crystal	system	theory	remark	result
interstitial H in amorphous InGaZnO4 of low density (5.53 g/cm³)	168-atom sample no. 5	HISS + transition-state theory with r2SCAN prefactors	a learned potential made the glass; the activation energy is too high, to judge by measurements	log10 of the defect's diffusivity in cm²/s (charge +1, at 100 °C) -22.9; log10 of the defect's diffusivity in cm²/s (charge +1, at 200 °C) -18.3; log10 of the defect's diffusivity in cm²/s (charge +1, at 300 °C) -15.4
interstitial H in amorphous In-Si-Zn oxide (In:Si:Zn = 3:1:2)	145-atom sample no. 4	HSE06 + transition-state theory with r2SCAN prefactors	a learned potential made the glass; the activation energy is too high, to judge by measurements on In-Ga-Zn oxides	log10 of the defect's diffusivity in cm²/s (charge +1, at 100 °C) -16.7; log10 of the defect's diffusivity in cm²/s (charge +1, at 200 °C) -13.4; log10 of the defect's diffusivity in cm²/s (charge +1, at 300 °C) -11.3; log10 of the defect's diffusivity in cm²/s (charge +1, at 400 °C) -9.9
interstitial H in amorphous In-Hf-Zn oxide (In:Hf:Zn = 3:1:2)	145-atom sample no. 6	r2SCAN + transition-state theory	a learned potential made the glass; the activation energy is too high, to judge by measurements on In-Ga-Zn oxides; corrected for the glass's own relaxation	log10 of the defect's diffusivity in cm²/s (at 100 °C, Fermi level at the conduction band minimum, with trapping at charge -1) -23.2; log10 of the defect's diffusivity in cm²/s (at 200 °C, Fermi level at the conduction band minimum, with trapping at charge -1) -18.4; log10 of the defect's diffusivity in cm²/s (at 300 °C, Fermi level at the conduction band minimum, with trapping at charge -1) -15.4; log10 of the defect's diffusivity in cm²/s (at 400 °C, Fermi level at the conduction band minimum, with trapping at charge -1) -13.2
a-In-W-O (In:W = 5:1) containing an H_i defect	165-atom sample no. 5	r2SCAN + transition-state theory	a learned potential made the glass; the activation energy is too high, to judge by measurements on In-Ga-Zn oxides	log10 of the defect's diffusivity in cm²/s (charge +1, at 100 °C) -15.4; log10 of the defect's diffusivity in cm²/s (charge +1, at 200 °C) -12.6; log10 of the defect's diffusivity in cm²/s (charge +1, at 300 °C) -10.8; log10 of the defect's diffusivity in cm²/s (charge +1, at 400 °C) -9.5
amorphous Ga2O3 containing an H_i defect	180-atom sample no. 4	HISS + transition-state theory with r2SCAN prefactors	a learned potential made the glass; the activation energy is too high, to judge by measurements	log10 of the defect's diffusivity in cm²/s (charge +1, at 100 °C) -19.6; log10 of the defect's diffusivity in cm²/s (charge +1, at 200 °C) -15.6; log10 of the defect's diffusivity in cm²/s (charge +1, at 300 °C) -13.1
H interstitial in 3:1:2 (In:Ga:Zn) amorphous In-Ga-Zn oxide	168-atom sample no. 5	HISS + transition-state theory with r2SCAN prefactors	a learned potential made the glass; the activation energy is too high, to judge by measurements	log10 of the defect's diffusivity in cm²/s (charge +1, at 100 °C) -17.9